Simulation summary

When a surface Cu atom (bonded to H and 9 Cu; level with the adsorbate-free surface's top heavy atom; one of 2 alike) beside the adsorbed product of the step SiH4 → SiH3* + H* on adsorbate-free Cu(111) (adsorption density 1.14 nm⁻²) is calculated with RPBE ΔSCF on r²SCAN+rVV10 geometries (remark: its lab check passed, but had no case like this; the product may have lower forms), the EB(Cu 2p3/2) (EF = 0, calibrated to one experimental line) is 932.73 eV and the Cu 2p3/2 relative binding energy (substrate line set to zero) is -0.08 eV. When the gas-phase reaction Si(OtBu)4 → Si(OH)(OtBu)3 + Me2C=CH2 is calculated with transition-state theory on ωB97M-V//PBE0-D3(BJ) (remark: not checked against measurements), the lg(k∞/s⁻¹) at T = 200 °C is -11.3, the lg(k∞/s⁻¹) at T = 300 °C is -6.8 and the lg(k∞/s⁻¹) at T = 400 °C is -3.6. When a Cl atom (in Cl2MoO2; bonded to Mo) of reacted MoO2Cl2 (split into ClMoO2 (on Ga and N) and Cl (on Ga)) on clean (101̄0) surface of GaN (adsorption density 1.01 nm⁻²) is calculated with r²SCAN+rVV10 (remark: other products may be lower), the Cl-Mo bond distance is 2.26 angstrom and the height z (z = 0 at the top heavy atom of the adsorbate-free surface) is 3.4 angstrom. We ran optB88-vdW//rev-vdW-DF2 on the reaction Hf(NH2)I* → Hf(NH)I* + H* on Hf/N-terminated HfN(100) (remark: this method puts whole depositions too far uphill; the program warned about an electronic state) and found that its reaction energy relative to isolated adsorbed species, without coadsorbate interactions is -0.46 eV. We ran optB88-vdW//r²SCAN+rVV10 on the reaction O-H* + MoCl5 → O-MoCl4* + HCl at a full inhibitor layer of butylphosphonic acid (bound by BuPO3H2 + OH* → PC4H10O3* + H2O; 3.3 per nm²) on a-HfO₂ slab with 6.7 surface OH per nm² (A = 1.19 nm² per cell) (remark: not checked against measurements; one patch of a glass that a learned potential made) and found that its energy change of reaction from isolated reactants to adsorbed products is -0.44 eV. When Si on a lattice site (SiNb) in columbium (Nb) is calculated with PBEsol (remark: this method missed its lab check), the V_rel is -5.4 Å3. When cyclo[C(CH₂CH₃)CH₂CH₂CH₂CH]* + * → cyclo[C(CH₂CH₃)CH₂CH₂CHCH]* + H* over Ir(211) is calculated with harmonic transition-state theory on r²SCAN+rVV10//rev-vdW-DF2 (remark: the same calculation in rev-vdW-DF2 missed its lab check on barriers), the lg(k_fwd/s⁻¹) at 200 °C is 11.4, the lg(k_fwd/s⁻¹) at 300 °C is 11.7, the lg(k_fwd/s⁻¹) at 400 °C is 12.0, the lg(k_rev/s⁻¹) at 300 °C, site-normalised, unit coverages is 4.3 and the log10 of the reaction probability per gas-surface collision at 300 °C is 0.0. We ran r²SCAN+rVV10 on TiO₂ in the rutile structure with Al on 2 of the Ti sites and 1 O site left vacant in 16 formula units (most energetically favorable configuration examined, (100) film with +2% biaxial misfit strain, symmetry P1, ideal rutile parent-cell axes) (remark: not checked against measurements; the rutile cell can't hold a distortion that may lower it; the cell is polar, so this may be a frozen ferroelectric's response; undoped rutile TiO2 comes out much too soft; includes local shifts around the defects) and found that its polarization estimated from nominal ionic charges is 13.7 μC/cm². When SiCl₂CH₃* → CH₃* + SiCl₂* on TiSi₂(021) (C49, Si-term., a < c < b) is calculated with harmonic transition-state theory on rev-vdW-DF2 (remark: this method missed its lab check on barriers), the lg(k_fwd/s⁻¹) at 200 °C is -0.5, the lg(k_fwd/s⁻¹) at 300 °C is 1.8, the lg(k_fwd/s⁻¹) at 400 °C is 3.4 and the lg(k_rev/s⁻¹) at 300 °C, site-normalised, unit coverages is -0.2. We ran ωB97M-V//ωB97X-D3(BJ) on gaseous ReOCl3⁻ (anion of: trichlorooxorhenium) and found that its 2S+1 (ground state) is 2. We ran HSE06-D3(BJ)//r²SCAN+rVV10 on the reaction O-[C4H12NSi]* + CoCp2 → O-Co(C5H5)* + [C4H12NSi]C5H5 (CoCp2 = bis(cyclopentadienyl)cobalt) at a full inhibitor layer of bis(dimethylamino)dimethylsilane (bound by SiMe2(NMe2)2 + H* → SiC4H12N* + C2H7N; 2.1 per nm²) on amorphous SiO2 with 4.1 OH per nm² (1.45 nm² cell) (remark: not checked against measurements; from a constrained structure, not a true saddle; its electronic state is in doubt; one patch of a glass that a learned potential made; the slab has a lower form) and found that its transition-state level, with the zero of energy at the separated reactants is 3.26 eV and its activation energy from the adsorbed state is 4.02 eV. We ran r²SCAN+rVV10 on tetragonal (P42/nmc) Hf0.5Zr0.5O2 with Si on 3.12% of the cation sites and uncompensated vacancies on 1.56% of the O sites (stress-free, one quasi-random Zr16Hf15SiO63 cell) and found that its Si effective coordination number is 4.0, its average bond distance of Si to its bonded neighbors is 1.674 angstrom, its Hf effective coordination number is 6.5, its average bond distance of Hf to its bonded neighbors is 2.131 angstrom, its Zr effective coordination number is 6.5 and its average bond distance of Zr to its bonded neighbors is 2.152 angstrom. When the reaction MoO2* → MoO* + O* on Mo(111) is calculated with RPBE//rev-vdW-DF2, the activation energy from the adsorbed reactant is 0.93 eV. We ran r²SCAN with HSE06 band edges on S substituting for O (SO) in ferroelectric lithium metatantalate (each chemical potential set to the energy per atom of the pure element) (remark: not checked against measurements) and found that its formation energy ΔEf with the Fermi level at the center of the bandgap is 4.65 eV and its stable charge state q at midgap EF is 0.00 e. When the 11 O atoms (those within 4 Å of the defect) at an O vacancy (charge 0; the missing O was bonded to 1 In and 3 Zn; nearest metals In at 1.4 Å, Zn at 1.7 Å, Zn at 2.1 Å, Zn at 2.4 Å and Ga at 3.7 Å) in amorphous phase of InGaZnO₄ (270 K/ps quench) is calculated with r2SCAN (remark: not checked against measurements; a learned potential made the glass), the average initial-state O 1s core-level binding energy shift relative to the same atoms in the defect-free structure is 0.28 eV. We ran r²SCAN+rVV10 on pseudomorphic Ru/Ta(110) (overlayer coverage Θ = 1 monolayer) and found that its workfunction is 4.35 eV, its minimum interatomic distance between the first monolayer and substrate Ta is 2.53 angstrom, its Bader partial charge per atom in the first layer is -0.57 e, its abs(ms) per atom in the topmost layer, Hirshfeld partitioning is 0.70 μB and its d-band center of the topmost atomic layer (EF = 0) is -1.24 eV. We ran DD-PBE0 on r²SCAN geometries on an extra Cu atom in amorphous Na2Si2O5 (mean over cells' lowest sites) (remark: not checked against measurements; a learned potential made the glass) and found that its (2+/+) level relative to the valence band maximum is 3.86 eV and its (+/−) level relative to the valence band maximum is 6.07 eV. When the gas-phase dissociation SiEt(NMe2)2 → Si(NMe2)2 + C2H5 is calculated with B2GP-PLYP-D3(BJ)//ωB97X-D3(BJ) (remark: not checked against measurements), the bond strength (BDE, 0 K) is 1.56 eV. We ran CCSD(T)//ωB97X-D3(BJ) on the gas-phase ion-pair formation e⁻ + GaMe(NH2) → GaMe⁺ + NH2⁻ + e⁻ (remark: not checked against measurements) and found that its minimum energy thermochemically required for the reaction at 0 K is 9.27 eV. When an isolated Ru adatom on W(110) whose top layer contains Mg at a fraction of 1/4 is calculated with PBEsol (remark: not checked against measurements; the added element's arrangement is assumed), the adatom migration barrier for hopping in the most favorable direction is 2.111 eV and the adatom–surface atom exchange barrier, Eex is 1.997 eV. We ran RPBE//rev-vdW-DF2 on the surface reaction CH₃C(CH)C(CH₂)CH₃(ads) + O(ads) → CH₃C(CH)C(CH)CH₃(ads) + OH(ads) on Ru(101̄1) (remark: not checked against measurements) and found that its reaction energy relative to isolated adsorbed species, without coadsorbate interactions is 0.08 eV. When the gas-phase reaction Ru(allyl)2(CO)2 + NH3 → Ru(allyl)(NH2)(CO)2 + propene is calculated with transition-state theory on CCSD(T)//PBE0-D3(BJ) (remark: not checked against measurements; the saddle lies below the separated products; the barrier from the reactants' complex may be much higher), the log10 of the rate per molecule in s⁻¹ at a co-reactant partial pressure of 100 Pa and 200 °C is -6.7, the log10 of the rate per molecule in s⁻¹ at a co-reactant partial pressure of 100 Pa and 300 °C is -5.1 and the log10 of the rate per molecule in s⁻¹ at a co-reactant partial pressure of 100 Pa and 400 °C is -4.0. When the reaction [C5H7O2]* + MoCl5 → Cl* + [C5H7O2]MoCl4* at a full inhibitor layer of acetylacetone (enol) (bound by Hacac + OH* → C5H7O2* + H2O; 2.8 per nm²) on native cobalt oxide, modelled as wurtzite CoO(0001) with 5.7 bridging OH/nm² (A = 1.40 nm² per cell) is calculated with rev-vdW-DF2//r²SCAN+rVV10 (remark: not checked against measurements; this method nearly closes the oxide's gap), the energy change of reaction from isolated reactants to adsorbed products is -1.74 eV. We ran r²SCAN+rVV10 on one Ar atom in amorphous AlN (remark: not checked against measurements; a learned potential made the glass; in some cells counted from a lower form of the glass) and found that its median over 5 cells of the minimum solution energy (relative to the free gas, negative if bound) is 2.74 eV and its zero-point-corrected solution energy at the lowest-energy site (gas-phase reference, negative when bound, median over 5 cells) is 2.78 eV. We ran HSE06 on Ga₅Zr₃ [Cmcm] (r²SCAN geometry, b < a < c setting) and found that its ρ₀λ product along a (constant mean free path approximation) is 25.5 ×10⁻¹⁶ Ω m², its ρλ along the b axis at constant λ is 25.3 ×10⁻¹⁶ Ω m², its product of bulk resistivity and electron mean free path for current along c, with constant mean free path is 20.5 ×10⁻¹⁶ Ω m² and its resistivity scaling figure of merit ρλ (constant-λ approximation, from orientation-averaged σ) is 23.5 ×10⁻¹⁶ Ω m². When slip by 1/6[112̄] on the (111) plane in elemental silicon (Si) [Fd3̄m] (twinning GSFE path, glide set, starting from a crystal with an intrinsic stacking fault on the adjacent plane) is calculated with r2SCAN, the slip vector magnitude is 2.223 angstrom. We ran r²SCAN+rVV10 on calcium- and titanium-codoped wurtzite GaN, with 16.7% and 16.7% of cation sites occupied, respectively (single-domain (0001) epitaxial film, 0% biaxial strain, alloy modeled by one Ga₃₂Ca₈Ti₈N₄₈ SQS) (remark: this method missed its lab check) and found that its clamped-film piezoelectric coefficient d33,f along the film normal is 4.81 pm/V. We ran transition-state theory on optB88-vdW//r²SCAN+rVV10 (no better than guessing on published processes) on the initial uptake of (2,4-dimethylpentadienyl)(ethylcyclopentadienyl)ruthenium after the inhibitor butanal (100 Pa; a layer with a one-molecule gap in each cell wherever it stays) on bare TiN(100) versus amorphous SiO2 with 4.1 OH per nm² (precursor at 10 Pa) (remark: r2SCAN+rVV10 missed its lab check on sticking probabilities; first steps on ideal surfaces, not a film's selectivity; one patch of a glass that a learned potential made; the limits are for a further step that takes 1 s or no time; the slab has a lower form; this approach missed its lab check on selectivity; uptake on SiO2 is rough; uptake on TiN(100) may be too low) and found that its lower end of the estimated range of log10 of the TiN(100) versus SiO₂ uptake-rate ratio at 150 °C is -52.8 and its log10 of the TiN(100)/SiO₂ uptake rate ratio, upper limit, at 150 °C is -48.5. We ran RPBE on a near-interface Si dangling bond with three O neighbours in SiO₂/Si(001) (model 3) (3.6 Å into the amorphous SiO2 from interface 2, total charge 0, reaction: Si• + HF → Si-F + H) (remark: one path at one site in one model; the released atom ends up bonded, not free; not checked against measurements) and found that its forward activation energy is 0.92 eV. When wurtzite Al0.67Sc0.33N with B on 8.33% of the cation sites ((0001) film at -2% biaxial strain, one quasi-random Al28Sc16B4N48 cell) is calculated with HSE06 on r²SCAN+rVV10 geometries (remark: this method missed its lab check), the theoretical band gap (counting any defect levels) is 3.81 eV. When the gas-phase dissociative ionization e⁻ + InMe(NiPr2) → In(NiPr2)⁺ + CH3 + 2 e⁻ is calculated with B2GP-PLYP-D3(BJ)//ωB97X-D3(BJ) (remark: not checked against measurements), the minimum energy thermochemically required for the reaction at 0 K is 7.26 eV. We ran ωB97M-V//ωB97X-D3(BJ) on the gas-phase dissociation SiF3(NMe2)⁺ → SiF2(NMe2) + F⁺ (remark: not checked against measurements) and found that its D(0 K) is 15.48 eV.